Simulation summary

formula, case, functional, remark, "adsorption energy E_ads prior to reaction, with negative values for exothermic adsorption [eV]"
β-Si3N4(0001) with 6.0 NH2 and 6.0 NH per nm², "etch step (*N)2(*NH)SiF + HF(g) → (*N)2SiF2···*NH2 (HF adding across the Si-N back bond (to *NH), with a neighbouring group of the surface as the proton's relay), 1.50 nm² cell", ωB97M-V//r²SCAN+rVV10, not checked against measurements, -0.66